| crystal | case | functional | remark | mean effective co-ordination number of yttrium | average bond length around yttrium [Å] | average Bader charge on the yttrium atoms [e] | shortest Y–Y distance [Å] | minimum Y–oxygen vacancy separation [Å] | mean per-bond change in bond vector at large distances from the dopants [Å] |
|---|---|---|---|---|---|---|---|---|---|
| M-phase (P21/c) HfO2 (-111) film with 6 layers of metal ions and vacuum on both sides | clean surfaces, 2 Y substituting for Hf and 1 O vacancy per 44 Å² cell, dopants in the surface cation layer | r2SCAN+rVV10 | not checked against measurements | 5.45 | 2.253 | 2.24 | 3.48 | 2.12 | 0.01 |